Computed values

r2SCAN+SOC run on Mg(SH)I (P63mc) finished: VB spin splitting = 0.00 meV, spin-orbit-induced spin splitting in the conduction band = 0.00 meV, spin-splitting parameter α of the conduction band = 0.13 eV Å
r2SCAN+SOC run on Na2BaSiO4 (I-42m, no. 121) finished: VB spin splitting = 0.00 meV, spin-orbit-induced spin splitting in the conduction band = 0.00 meV
r2SCAN+SOC run on BiAs3Se6 (P2_1/m, no. 11) finished: VB spin splitting = 0.00 meV, α (VB spin splitting) = 0.00 eV Å, spin-orbit-induced spin splitting in the conduction band = 0.00 meV, spin-splitting parameter α of the conduction band = 0.00 eV Å
r2SCAN+SOC run on LiAgH2F8 (P-1, no. 2) finished: VB spin splitting = 0.00 meV, α (VB spin splitting) = 0.00 eV Å, spin-orbit-induced spin splitting in the conduction band = 0.00 meV, spin-splitting parameter α of the conduction band = 0.00 eV Å
r2SCAN+SOC run on TlAu3O6 (C2/m) finished: VB spin splitting = 0.00 meV, α (VB spin splitting) = 0.00 eV Å, spin-orbit-induced spin splitting in the conduction band = 0.00 meV, spin-splitting parameter α of the conduction band = 0.00 eV Å
r2SCAN+SOC run on La2Si2O7 (P21/c) finished: VB spin splitting = 0.00 meV, α (VB spin splitting) = 0.00 eV Å, spin-orbit-induced spin splitting in the conduction band = 0.00 meV, spin-splitting parameter α of the conduction band = 0.00 eV Å
r2SCAN+SOC run on Tl3Mg2F7 (I4/mmm, no. 139) finished: VB spin splitting = 0.00 meV, α (VB spin splitting) = 0.00 eV Å, spin-orbit-induced spin splitting in the conduction band = 0.00 meV, spin-splitting parameter α of the conduction band = 0.00 eV Å
r2SCAN+SOC run on LiCdScF6 (P-31c, no. 163) finished: VB spin splitting = 0.00 meV, α (VB spin splitting) = 0.00 eV Å, spin-orbit-induced spin splitting in the conduction band = 0.00 meV, spin-splitting parameter α of the conduction band = 0.00 eV Å
r2SCAN+SOC run on NH3BH3 (Cmc2_1, no. 36) finished: VB spin splitting = 0.00 meV, spin-orbit-induced spin splitting in the conduction band = 0.00 meV
r2SCAN+SOC run on Ca2SnO4 (Cmce, no. 64) finished: VB spin splitting = 0.00 meV, α (VB spin splitting) = 0.00 eV Å, spin-orbit-induced spin splitting in the conduction band = 0.00 meV, spin-splitting parameter α of the conduction band = 0.00 eV Å
r2SCAN+SOC run on Rb2KAsBr6 (Fm-3m) finished: VB spin splitting = 0.00 meV, α (VB spin splitting) = 0.00 eV Å, spin-orbit-induced spin splitting in the conduction band = 0.00 meV, spin-splitting parameter α of the conduction band = 0.00 eV Å
r2SCAN+SOC run on SrMg2I6 (C2/m, no. 12) finished: VB spin splitting = 0.00 meV, α (VB spin splitting) = 0.00 eV Å, spin-orbit-induced spin splitting in the conduction band = 0.00 meV, spin-splitting parameter α of the conduction band = 0.00 eV Å
r2SCAN+SOC run on Sr10Al2ClF25 (Fd-3m, no. 227) finished: VB spin splitting = 0.00 meV, α (VB spin splitting) = 0.00 eV Å, spin-orbit-induced spin splitting in the conduction band = 0.00 meV, spin-splitting parameter α of the conduction band = 0.00 eV Å
r2SCAN+SOC run on AgCuP2S6 (C2/c, no. 15) finished: VB spin splitting = 0.00 meV, α (VB spin splitting) = 0.00 eV Å, spin-orbit-induced spin splitting in the conduction band = 0.00 meV, spin-splitting parameter α of the conduction band = 0.00 eV Å
r2SCAN+SOC run on NaYZrS4 (P2/m, no. 10) finished: VB spin splitting = 0.00 meV, α (VB spin splitting) = 0.00 eV Å, spin-orbit-induced spin splitting in the conduction band = 0.00 meV, spin-splitting parameter α of the conduction band = 0.00 eV Å
r2SCAN+SOC run on C14H20ClN (P2_1, no. 4) finished: VB spin splitting = 0.00 meV, spin-orbit-induced spin splitting in the conduction band = 0.00 meV